low-density non-crystalline InGaZnO4 (mass density 5.24 g/cm³), Zn atom (bonded to 4 O; 2.40 Å from the defect) at an O vacancy (charge +2; the missing O was bonded to 1 In, 1 Ga and 1 Zn; nearest metals In at 2.3 Å, Zn at 2.4 Å, Ga at 2.8 Å, In at 3.1 Å and Ga at 3.4 Å); LAK on r2SCAN geometries (remark: such values missed their lab check; a learned potential made the glass); ⁶⁷Zn quadrupolar coupling constant C_Q 40.9 MHz